Computed values

TiCoZn2 (P2_1/m) was studied in r2SCAN meta-GGA, where its ⟨q_Bader⟩(Ti) equals 1.32 e, its ⟨q_Bader⟩(Co) equals -0.71 e and its ⟨q_Bader⟩(Zn) equals -0.31 e.

Zr3Zn (Pmma) was studied in r2SCAN meta-GGA, where its ε_2^inter(0.5 eV) equals 90, its ε_2^inter(0.75 eV) equals 61, its ε_2^inter(1 eV) equals 48, its ε_2^inter(1.25 eV) equals 35, its ε_2^inter(1.5 eV) equals 29 and its ε_2^inter(2 eV) equals 21.